Computed values

Al0.375Ga0.625N/In0.1875Al0.8125N on In0.1875Al0.8125N(0001) by HSE06+SOC (remark: the electron barrier from the first layer into the second missed its lab check) → calculated band gap of In0.1875Al0.8125N 3.905 eV